We ran r²SCAN on V_O in a-In-Ga-Zn-O (In:Ga:Zn = 3:1:2) (mean over samples, Fermi level at the conduction band minimum, against ½O2) (remark: a learned potential made the glass; not checked against measurements) and found that its formation plus migration energy for long-range diffusion, from the lowest-energy site, charge state +2 is 2.83 eV. We ran RPBE//rev-vdW-DF2 on Al(CH3)Cl2* on Al/Ni-terminated NiAl(110) (remark: the same calculation in rev-vdW-DF2 missed its lab check on binding energies) and found that its harmonic free energy of adsorption at 10 Pa and 200 °C is 0.68 eV, its harmonic free energy of adsorption at 10 Pa and 300 °C is 0.94 eV and its harmonic free energy of adsorption at 10 Pa and 400 °C is 1.20 eV. We ran r²SCAN+rVV10 on cluster of 6 Ag atoms on Cu(111) (before reaction with the surface) (remark: this method missed its lab check; a larger cell may hold a lower, longer shape) and found that its energy of the heaped or upright form less the flat-lying form is 0.39 eV. When As on the N site in beta-Si3N4 (at the N site with 3 Si neighbors (average distance 1.74 Å), spin moment 1 μB in the -3 charge state and 0 μB in the -4 charge state) is calculated with r²SCAN (remark: it has rearranged away from the named sites; one charge is never the lowest (negative U); an unsure charge correction; such energies were too low in their lab check), the vertical electron photoionization energy of the defect in charge state -4 is 1.52 eV and the vertical emission energy for radiative hole capture at charge state -4 is 3.47 eV. When a Ga atom (with a share of the trapped electrons; neighbours O at 1.89, 1.89 and 1.91 Å; nearest metal Zn at 2.40 Å; 2.42 Å from the defect) at an O vacancy holding one H (charge -1; as H on metal; the missing O was bonded to 2 Ga and 2 Zn; nearest metals Zn at 2.0 Å, Ga at 2.0 Å, Zn at 2.0 Å, Ga at 2.4 Å and Zn at 3.3 Å) in InGaZnO4 with an amorphous structure is calculated with LAK ΔSCF on r²SCAN geometries (remark: not checked against measurements; a learned potential made the glass; metals trap two of the electrons, and in HSE06 such forms are almost never as stable as charge +1; without the cell's charged background, about 0.2 eV higher per unit of positive charge), the Ga 2p core-level binding energy shift relative to the Ga average in the defect-free film is -0.63 eV. We ran harmonic transition-state theory on rev-vdW-DF2 on the reaction CH3C(CH2)CH2* → tmm* + H* on Mo/N-terminated β-Mo2N(001) (tmm: trimethylenemethane) (remark: this method missed its lab check on barriers) and found that its log10 of the forward rate constant in s⁻¹ at 200 °C is 11.2, its log10 of the forward rate constant in s⁻¹ at 300 °C is 11.5 and its log10 of the forward rate constant in s⁻¹ at 400 °C is 11.6. When an In atom (neighbours O at 2.10, 2.15, 2.19, 2.38 and 2.56 Å; H at 1.90 Å; nearest metal In at 3.02 Å; 1.9 Å from the defect) at interstitial H (charge -1; as H on metal; nearest metals In at 1.9 Å, In at 2.0 Å, Ga at 3.2 Å, Ga at 3.3 Å and In at 3.3 Å) in amorphous In-Ga-Zn oxide (In:Ga:Zn = 2:1:1) is calculated with HSE06 on r²SCAN geometries (remark: such values missed their lab check, which had only other elements; a learned potential made the glass; usually not the lowest form at this charge), the C_Q(¹¹⁵In) is -256 MHz and the quadrupolar asymmetry parameter η_Q is 0.49. When S on the Si site in zinc blende SiGe (an ordered alloy, charge +2, Td symmetry, atom: the defect's S, with 4 Ge as neighbours) is calculated with RPBE at r²SCAN's lattice, the largest wavenumber from the one-atom partial Hessian (rest of the 64-site supercell frozen, one k-point) is 231 cm-1.